Calculated properties

| crystal | system | functional | remark | result |
|---|---|---|---|---|
| Fe_5 cluster on α-cristobalite SiO$_{2}$(101) (2.4 OSiMe3/nm², 2.4 OH/nm²) | - | r2SCAN+rVV10 | this method missed its lab check; reactions weren't searched for, so a lower one may exist | relative energy of the surface-bond-cleaving geometry versus the lowest-lying intact geometry -0.94 eV |
| surface reaction SiClN(CH$_{3}$)$_{2}$_ads → N(CH$_{3}$)$_{2}$_ads + SiCl_ads at the Co/Si-terminated (110) surface of CoSi$_{2}$ | - | harmonic transition-state theory on optB88-vdW//rev-vdW-DF2 | the same calculation in rev-vdW-DF2 missed its lab check on barriers | log10 k$_{fwd}$ (s⁻¹) at 200 °C 8.5; log10 k$_{fwd}$ (s⁻¹) at 300 °C 9.4; log10 k$_{fwd}$ (s⁻¹) at 400 °C 10.0; log10 of the reverse reaction rate per site in s⁻¹ at unit coverages and 300 °C 4.2 |
| ZrO$_{2}$ in the polar orthorhombic Pca2_1 phase | pinned to the (101) surface mesh of the polar phase at +3% biaxial strain, own lowest-energy film orientation | r²SCAN | not checked against measurements | film energy relative to the polar orthorhombic phase (Pca2_1) film 0.0 meV per formula unit |
| amorphous Al2O3 with 7.2 F per nm² | F atom (in CF; bonded to C) of reacted CF2 (split into CF (on Al and O) and F (on Al)), coverage 0.90 per nm² | HSE06 ΔSCF on r2SCAN+rVV10 geometries | not checked against measurements; one small patch, and a learned potential made the glass; the surface is metastable, as it has a lower form; other products may be lower | E$_{B}$(F 1s) − E$_{B}$(F 1s, F bonded to C in CF$_{2}$ gas) -1.51 eV |